1. orthorhombic SrNi5P2 (#71): r2SCAN ρ × λ (worst axis) 22.5 ×10⁻¹⁶ Ω m², current spin polarisation P 9 %
2. rhombohedral Ni3Ge2 (#166): r2SCAN ρ × λ (worst axis) 20.4 ×10⁻¹⁶ Ω m²
3. orthorhombic MgZr5Ru6 (#71): r2SCAN ρ × λ (worst axis) 19.2 ×10⁻¹⁶ Ω m²
4. YMg2In (P4/mmm): r2SCAN ρ × λ (worst axis) 17.7 ×10⁻¹⁶ Ω m²
5. CaAu4Cd2 (I4/mmm): r2SCAN ρ × λ (worst axis) 18.3 ×10⁻¹⁶ Ω m²
6. La6Zn5 (Immm): r2SCAN ρ × λ (worst axis) 21.0 ×10⁻¹⁶ Ω m²
7. orthorhombic YPd7Zn5 (#44): r2SCAN ρ × λ (worst axis) 19.6 ×10⁻¹⁶ Ω m²
8. Mo2Rh3Pt3 (Pm): r2SCAN ρ × λ (worst axis) 11.9 ×10⁻¹⁶ Ω m²